Calculated properties

a-Al₂O₃ slab with 7.2 surface OH per nm², reaction [C2H2N3]* + Mo(CO)6 → [C2H2N3]Mo(CO)5* + CO at a full inhibitor layer of 1,2,4-triazole (bound by triazole + OH* → C2H2N3* + H2O; 2.7 per nm²), less one molecule per cell,, 1.11 nm² cell | ωB97M-V//r2SCAN+rVV10 (remark: not checked against measurements; an unconfirmed saddle; one patch of a glass that a learned potential made; the slab has a lower form) | transition-state energy (relative to the separated reactants): 0.83 eV | activation barrier (from the adsorbed state): 1.52 eV
bare ruthenium(0001), reaction HfCp(NMe2)3 → C11H22HfN3* + H* (by C-H scission; HfCp(NMe2)3 = (cyclopentadienyl)tris(dimethylamido)hafnium) at a full inhibitor layer of (dimethylamino)trimethylsilane (bound by SiMe3(NMe2) → SiC5H14N* + ½ H2; 1.9 per nm²), less one molecule per cell,, 1.57 nm² cell | optB88-vdW//r2SCAN+rVV10 (remark: not checked against measurements) | transition-state energy (relative to the separated reactants): -1.35 eV | activation barrier (from the adsorbed state): 0.51 eV | shift of the transition-state energy by the inhibitor (inhibited less uninhibited surface, each at its best site): 0.82 eV | reaction energy (from the separated reactants to the adsorbed products): -2.18 eV
amorphous Si₃N₄, surface groups: 4.3 NH₂/nm² + 4.3 NH/nm², reaction N-H* + MoO2(acac)2 → N-MoO2(acac)* + Hacac (MoO2(acac)2 = bis(acetylacetonato)dioxomolybdenum) at a full inhibitor layer of acetic acid (bound by AcOH + NH2* → C2H3O2* + NH3; 4.3 per nm²), less one molecule per cell,, 1.16 nm² cell | HSE06-D3(BJ)//r2SCAN+rVV10 (remark: not checked against measurements; its edge-sharing tetrahedra may be unusually reactive; one patch of a glass that a learned potential made; the slab has a lower form) | transition-state energy (relative to the separated reactants): 0.46 eV | shift of the transition-state energy by the inhibitor (inhibited less uninhibited surface, each at its best site): 1.16 eV | reaction energy (from the separated reactants to the adsorbed products): -0.82 eV | reaction energy (from the separated reactants to the separated products): -0.26 eV
a-SiO₂ slab with 4.1 surface OH per nm², reaction O-H* + MoOF4 → O-MoOF3* + HF at a full inhibitor layer of bis(dimethylamino)dimethylsilane (bound by SiMe2(NMe2)2 + H* → SiC4H12N* + C2H7N; 2.1 per nm²), 1.45 nm² cell | HSE06-D3(BJ)//r2SCAN+rVV10 (remark: not checked against measurements; one patch of a glass that a learned potential made; the slab has a lower form) | transition-state energy (relative to the separated reactants): 0.25 eV | activation barrier (from the adsorbed state): 1.23 eV | shift of the transition-state energy by the inhibitor (inhibited less uninhibited surface, each at its best site): 0.76 eV | reaction energy (from the separated reactants to the adsorbed products): 0.03 eV | reaction energy (from the separated reactants to the separated products): 0.17 eV
a-HfO₂ slab with 6.7 surface OH per nm², reaction [C5H9O2]* + Hf(NMe2)4 → NMe2* + [C5H9O2]Hf(NMe2)3* (Hf(NMe2)4 = tetrakis(dimethylamido)hafnium) at a full inhibitor layer of pivalic acid (bound by tBuCOOH + OH* → C5H9O2* + H2O; 3.3 per nm²), less one molecule per cell,, 1.19 nm² cell | r2SCAN+rVV10 (remark: not checked against measurements; from a constrained structure, not a true saddle; one patch of a glass that a learned potential made) | transition-state energy (relative to the separated reactants): -0.30 eV | activation barrier (from the adsorbed state): 0.75 eV
bare molybdenum(110), reaction GaCl3 → GaCl2* + Cl* at a full inhibitor layer of (dimethylamino)trimethylsilane (bound by SiMe3(NMe2) → SiC5H14N* + ½ H2; 2.0 per nm²), 1.54 nm² cell | rev-vdW-DF2//r2SCAN+rVV10 (remark: not checked against measurements; a lower path may exist; the inhibitors move aside, over an unknown barrier; the top may be a constrained point on the way into the layer) | transition-state energy (relative to the separated reactants): -0.12 eV
amorphous Ta₂O₅ with an areal OH density of 4.7 groups/nm², reaction O-H* + AlMe2Cl → O-AlMeCl* + CH4 (first ligand exchange), 1.27 nm² cell | ωB97M-V//r2SCAN+rVV10 (remark: r2SCAN+rVV10 missed its lab check on barriers; one patch of a glass that a learned potential made) | transition-state energy (relative to the separated reactants): -1.43 eV | reverse barrier (from the adsorbed products): 0.84 eV
bare W(110), reaction Ru(tmm)(CO)3 → Ru(tmm)(CO)2* + CO* (Ru(tmm)(CO)3 = tricarbonyl(trimethylenemethane)ruthenium) at a full inhibitor layer of butanethiol (bound by BuSH → C4H9* + S* + ½ H2; 2.7 per nm²), 1.48 nm² cell | optB88-vdW//r2SCAN+rVV10 (remark: not checked against measurements; the inhibitors move aside, over an unknown barrier) | transition-state energy (relative to the separated reactants): 0.06 eV | activation barrier (from the adsorbed state): 0.79 eV | shift of the transition-state energy by the inhibitor (inhibited less uninhibited surface, each at its best site): 4.61 eV | reaction energy (from the separated reactants to the adsorbed products): -0.99 eV
clean TiN(100), reaction HfCl4 → HfCl4* (between the inhibitors) at a full inhibitor layer of acetylacetone (enol) (bound by Hacac → C5H7O2* + ½ H2; 3.4 per nm²), less one molecule per cell,, 1.78 nm² cell | optB88-vdW//r2SCAN+rVV10 (remark: not checked against measurements; the top may be a constrained point on the way into the layer) | transition-state energy (relative to the separated reactants): -0.94 eV